First-principles data

[PET-OMat-S (machine-learned potential)] InGaPSb [#156], (0001) plane strained biaxially by -1.2%: cell volume per atom = 27.7 Å^3/atom
[PBE] BaSrHf2O6 [#225]: formation energy per atom = -3.46 eV per atom
[PBE] BaHfS3 [#194] (remark: doubtful: the cell is unstable against strain in DFT): second-order elastic constant C11 = 76.20 GPa, second-order elastic constant C12 = 27.73 GPa, second-order elastic constant C13 = 10.65 GPa, second-order elastic constant C33 = 119.9 GPa, second-order elastic constant C44 = -13.63 GPa
[LDA (VWN)] EuCo2Si2 [#139], (001) plane strained biaxially by -3%: magnetic moment = 1.36 μB per atom
[RPBE] CoAu2Cu [#12], (100) plane strained biaxially by -1%: density of electronic states g(E) within roughly 0.2 eV on either side of the Fermi level = 0.951 states/eV per atom, Fermi velocity averaged over the Fermi surface = 2.819 10⁵ m/s, spin polarisation of the electronic states near the Fermi level = -70.80 %, largest single-site spin moment (m_max) = 1.853 μB, strain energy = 2.470 meV atom⁻¹, average of the two in-plane principal stresses (tension taken as positive) = -2.607 GPa
[PBEsol] TiSi6C7 [#160], +1.5% equibiaxial strain in (0001), other strain components zero: mean distance to the closest neighbouring atom = 1.909 angstrom, smallest first-neighbour distance of titanium = 1.992 angstrom, maximum distance from Ti to its first-shell neighbors = 2.062 angstrom
[PBEsol] RuFe [#8], (001) plane strained biaxially by +0.5% (remark: doubtful): maximum distance from Fe to its first-shell neighbors = 2.633 angstrom, strain component in the direction normal to (001) = -0.411 %
[MACE-MPA-0 (machine-learned potential)] PtRhCo2 [#166]: G_Hill = 112.2 GPa, aggregate Young's modulus Y (VRH) = 289.1 GPa, second-order elastic constant C11 = 416.3 GPa, second-order elastic constant C12 = 166.5 GPa, second-order elastic constant C13 = 127.3 GPa, second-order elastic constant C33 = 380.7 GPa
[PBE] Ag11CuSn4 [#38], (001) plane strained biaxially by +2.4%: unit-cell parameter a = 4.914 angstrom, b = 12.32 angstrom, unit-cell parameter c = 10.23 angstrom, theoretical density = 9.243 g/cm3, mean distance to the closest neighbouring atom = 2.931 angstrom, smallest first-neighbour distance of tin = 2.924 angstrom
[LAK] MgWO4 [Cmcm]: calculated Eg^dir = 5.247 eV; vs experimental value: MgWO4 (wolframite, P2/c): band gap = 4.06 eV (direct, optical absorption)
[HSE06@PBE] Zn2HfGeO6 [#146]: calculated bandgap energy = 4.63 eV
[PET-OMAD-S+D3(BJ) (machine-learned potential)] TiPb2S6 [P-3m1], +1.5% biaxial strain in the (0001) plane: cell volume per atom = 20.6 Å^3/atom
[r²SCAN] CaMg3 [#139], at the lattice parameters of CaAg3: density of electronic states g(E) within roughly 0.2 eV on either side of the Fermi level = 0.592 states/eV per atom, Fermi velocity averaged over the Fermi surface = 5.928 10⁵ m/s
[PBEsol] Li2AuGa [#216]: density of electronic states g(E) within roughly 0.2 eV on either side of the Fermi level = 0.292 states/eV per atom, Fermi velocity averaged over the Fermi surface = 10.41 10⁵ m/s, G_Hill = 31.97 GPa, aggregate Young's modulus Y (VRH) = 83.23 GPa, second-order elastic constant C11 = 86.20 GPa, second-order elastic constant C12 = 61.84 GPa
[MS2] Al5C3N [#194]: me* = 0.35 m₀
[r²SCAN] SrNi3V4O12 [#2]: calculated gap between occupied and unoccupied bands at the sampled k-points (may overestimate the band gap, reported as 0 below 0.1 eV) = 0.00 eV